DFT results

r2SCAN+rVV10 predicts that a neutral Ni vacancy in Pd2Ni [I4/mmm] (27-atom cell) has a DOS near E_F (about ±0.4 eV) of 0.992 states/eV per atom, a spin polarisation of the electronic states near the Fermi level of -60.81 % and a maximum site-projected spin moment of 1.117 μ_B.

HSE12 gives the Va_Mo^× defect in tetragonal FeMoV2 [No. 123] (32-atom cell) (remark: doubtful: the average over energy may be far from the value at the Fermi level itself, and can even change the other way) a DOS near E_F (about ±0.4 eV) of 0.317 states/eV per atom.

r2SCAN+D3(BJ) gives monoclinic SSe2TeTiZr [No. 10] a DOS near E_F (about ±0.4 eV) of 0.261 states/eV per atom and a formation energy referenced to the P2/m phases of ZrTiSe2S2 and ZrTiTe2Se2 of 10.85 meV atom⁻¹.

HSE06 gives the v_Pd^× defect in monoclinic PdZn3 [No. 12] (32-atom cell) a DOS near E_F (about ±0.4 eV) of 0.247 states/eV per atom.